DFT results

| formula | symmetry | system | theory | remark | result |
|---|---|---|---|---|---|
| GaGeSiO6 | No. 3 | - | PBE+D3(BJ) | - | ΔHf -1.66 eV atom⁻¹ |
| CaZnO2 | No. 166 | - | r2SCAN | doubtful | mh* (harmonic average over directions) 1.018 m₀ |
| wurtzite CdS | - | starting prototype: wurtzite | revPBE+D3(BJ) | doubtful: it includes the strain energy of another functional's geometry | energy per atom referenced to the P63mc structure -1.09 meV per atom |
| PbCdSSe | No. 160 | pressurized to 4 GPa | vdW-DF-C09 | - | mean atomic volume 23.0 Å^3/atom |
| Cd4SSe2Te | P3m1 | - | PBE | - | ΔHf -0.56 eV atom⁻¹ |
| GaSbP6 | No. 160 | +1% isotropic strain within the (0001) plane | PBEsol | - | mean atomic volume 18.9 Å^3/atom |
| Si11C | No. 6 | -0.5% isotropic strain within the (001) plane | GFN1-xTB (tight binding) | - | D(E) averaged from about 0.4 eV below to about 0.4 eV above EF 0.104 states/eV per atom; strain energy Es 0.590 meV per atom; mean biaxial stress (tension positive) -0.864 GPa |
| Mg4PTe2Br | No. 25 | - | PET-MAD-S 1.6 (machine-learned potential) | - | mean atomic volume 30.8 Å^3/atom |